Calculated properties

At the a mean-field microkinetic model on optB88-vdW//rev-vdW-DF2 (worse than guessing on published processes) level, thermal ALD of CuAl2 on Al-terminated θ-CuAl2(001) from [CuCl]3, then Al(C2H5)3 (doses: 10 Pa for 2 s then 100 Pa for 10 s, with 5 s purges) (remark: this model missed its lab check; growth from the precursor alone may be false; saturation is unsure, as dense layers rebuild the surface; unlimited, CVD-like growth from an endless supply of gas, off the film's composition, with solid C favoured; the amount may depend on the film's assumed reach; the cycles swing, perhaps falsely, and their mean is taken) shows a net Al growth per cycle (200 °C) of 45 atoms/nm² and a net Cu growth per cycle (200 °C) of 42 atoms/nm².

At the DD-PBE0 level, hydrogen substituting for oxygen (H_O) in amorphous InGaZnO4 generated with a cooling rate of 270 K/ps (mean over sites) (remark: a learned potential made the glass; not checked against measurements; leaves out levels buried in the valence band, so may be too shallow; some of its traps are shallow in r2SCAN, and may ionise in a larger cell) shows a filled Kohn-Sham defect level relative to the conduction band minimum (charge -1) of -1.73 eV.

According to a collision-limit estimate on PBE0-D3(BJ), the gas-phase reaction GaEt3(py) → GaEt3 + pyridine (py: pyridine) (remark: not checked against measurements) has a log10 of an upper bound on the high-pressure rate constant in s⁻¹ (200 °C) of 9.8, a log10 of an upper bound on the high-pressure rate constant in s⁻¹ (300 °C) of 11.3 and a log10 of an upper bound on the high-pressure rate constant in s⁻¹ (400 °C) of 12.3.

According to BEEF-vdW + harmonic transition-state theory on rescaled rev-vdW-DF2 geometries and vibrations, diffusion of subsurface O toward the Ir(111) surface (the most weakly bound atom of an adsorbed layer of 10.3 O atoms/nm² (6 per cell), with the others left on the surface, from its most stable site up to 2.15 Å deep to that on the surface) (remark: not checked against measurements; the saddle leads to a state with a displaced host atom) has a log10 of the rate constant in s⁻¹ (200 °C) of 11.1, a log10 of the rate constant in s⁻¹ (300 °C) of 11.5 and a log10 of the rate constant in s⁻¹ (400 °C) of 11.7.

According to r²SCAN ΔSCF on r²SCAN+rVV10 geometries, an O atom (in OH; bonded to H, and to Si of the surface; donating an H bond to O) of reacted H2O2 (split into 2 × OH (on Si)) on Si(100)-(2×1), with one F on each dimer atom (coverage 0.85 per nm²) (remark: other products may be lower) has a core-level O 1s binding energy (from the vacuum level of the adsorbate-free surface, calibrated to one measured line) of 537.84 eV.

At the HSE06 on r²SCAN geometries level, a Ga atom (bonded to 5 O; to 6 O without the defect; 2.36 Å from the defect) at interstitial H (charge -1; as a hydroxyl; nearest metals Ga at 2.4 Å, Ga at 2.5 Å, Ga at 2.9 Å, In at 3.1 Å and Ga at 3.3 Å) in non-crystalline In–Ga–Zn oxide with [In]:[Ga]:[Zn] = 1:4:1 (remark: such values missed their lab check; a learned potential made the glass; metals trap two of the electrons, and in HSE06 such forms are almost never as stable as charge +1) shows a quadrupole coupling C_Q of ⁷¹Ga of 23.1 MHz.

At the HSE level, a Zr atom (bonded to 6 O at 2.01 to 2.48 Å; 4.8 Å into the amorphous Hf0.5Zr0.5O2 from the SiO2/Hf0.5Zr0.5O2 interface nearest the channel's upper face) in a stack of (001) silicon with Hf0.5Zr0.5O2 over an interlayer of SiO2 (remark: one small model of the interface) shows an intrinsic-atomic-orbital (IAO) charge of Zr (ground state) of 1.64 e.

At the ωB97M-V//r²SCAN+rVV10 level, HfCp(NMe2)3 adsorbed on fluorinated wurtzite ZnO(10-10), with 11.9 F per nm² (coverage 0.50 per nm², intact) (remark: not checked against measurements; the surface is metastable, as it has a lower form; a bond of the surface opens) shows an adsorption energy (negative if bound) of -2.70 eV.

At the ωB97M-V//ωB97X-D3(BJ) level, gaseous PtMe3 (name: trimethylplatinum) (remark: not checked against measurements) shows a vertical ionization energy of 7.55 eV, an adiabatic ionization energy of 6.58 eV, a vertical electron affinity of 1.08 eV, an adiabatic electron affinity of 2.00 eV and an anion vertical detachment energy of 2.60 eV.

According to RPBE, diffusion of Te along the Σ9 (221)[1-10] symmetric tilt grain boundary of fcc Ag (remark: the same calculation in r2SCAN missed its lab check) has an energy of the substitutional Te above the most stable state of Te there of 0.00 eV, an energy of the pair of substitutional Te and a vacancy on Ag sites above the most stable state of Te there of 0.14 eV and an energy of the Te interstitial or interstitialcy above the most stable state of Te there of 0.66 eV.

According to scalar-relativistic LDA, the isolated neutral Br–Cd diatomic system (lowest electronic state found, relative to the separate atoms) (remark: not checked against measurements) has an interaction energy (0.7 Å apart) of 819.7 eV, an interaction energy (0.8 Å apart) of 502.6 eV, an interaction energy (0.9 Å apart) of 306.4 eV, an interaction energy (1 Å apart) of 188.2 eV, an interaction energy (1.1 Å apart) of 118.0 eV and an interaction energy (1.2 Å apart) of 75.27 eV.

According to GGA-PBEsol, an atomic N adsorbate on the (100)-oriented surface of Cu (Fm-3m) (unreconstructed, with the step along [011], on the vicinal (9 -1 1) surface with terraces 11.4 Å wide, one N per 7.6 Å of step, with N in the terrace's middle, bonded to 4 Cu of the terrace and 1 Cu beneath the surface) (remark: converged only to about 0.04 eV) has a change in the work function from the clean surface's of 0.13 eV.